Q: What does HSEsol give for Ca replacing vanadium in magnesiocoulsonite (MgV2O4) (25% Ca substitution) (remark: not the ground state)?
A: The total spin magnetic moment of the cell is 5 Bohr magnetons and the largest atomic spin magnetic moment is 1.571 Bohr magnetons.

Task: estimate the hybrid DFT (HSE06) result for a (110) slab of lanthanum dititanate in C2/m (slab thickness = 17.3 Å).
Answer: computed E_gap 5.48 eV
Experimentally, bulk La2Ti2O7 (P21) has an optical gap of 4.0 eV.

Q: What does DFT-PBEsol give for a film, in (010) orientation, of Bi2 In1 Sb1 Te6 (thickness ≈ 10 Å, indices referred to the ordered cell)?
A: The workfunction is 4.25 eV.

Q: What does LDA+SOC give for a neutral missing Mg atom in In1 Mg1 Rh2 in P4/mmm (simulation box of 32 atoms)?
A: The D(E) averaged from about 0.4 eV below to about 0.4 eV above E_F is 0.534 states/eV per atom.